Compound  Symmetry  Case  Functional  Remark  Vacuum work function [eV]
(100)-oriented AuCu5 surface  Cmmm  9.2 Å thick  GGA-PBEsol  doubtful: the k-mesh, or the interpolation on it, may be too coarse  4.71
(11-20)-oriented Ta3W2Mo surface  P3m1  4.6 Å thick  r²SCAN  -  4.68
MoReS3Te  Pm  2D form, 3 ML  DFT-LDA  doubtful  4.09
(110)-oriented Y5PdIn4 surface  P4/mmm  7.4 Å thick  HISS  -  3.66
Ba2Zn  -  (110) film, about 12 Å thick, with Hf for the outermost Ba  HSE12  -  3.50
HfCuSi2  -  slab model of the (100) surface, slab thickness of about 7 Å  SOGGA  -  4.40
CeNi2Ge2  I4/mmm  (100) surface, 4.1 Å film  GGA-PBEsol  -  4.12
SrCa4Mg  -  (110) film, about 8 Å thick (on the ordered crystal's own axes), with Ba for the outermost Ca  rMS-RPBEl  -  2.32